Computed values

KRbMg3GeP4 in P2 by rSCAN (remark: doubtful: it includes the strain energy of another functional's geometry) → energy of mixing from Rb2Mg3GeP4 and K2Mg3GeP4 in the C222 structure 0.465 meV/atom